Computed values

compound  symmetry  case  theory  Voronoi spin population of the atom [electrons]
monoclinic ZrO2  P21/c  N on O's site next to Ta on Zr's site, charge -1, spin 1/2, on the O site with 4 Zr at a mean 2.21 Å, about C1 symmetry, nucleus: Zr with 6 O at 2.07 to 2.32 Å and 1 N at 2.19 Å, 3.26 Å from the atom with the most spin  DD-PBE0 on HSE06 geometries  0.061
Si  -  Zn_Si-Cr_i associate, charge 0, spin 2, about Cs symmetry, nucleus: Si with 4 Si at 2.33 to 2.42 Å and 1 Cr at 2.54 Å, 2.54 Å from the atom with the most spin, mean of 2 alike  PBEsol on HSE06 geometries  0.099